{"compound": "ScCuHfS4", "space_group": "Imma", "method": "PBEsol", "B0 [GPa]": 91}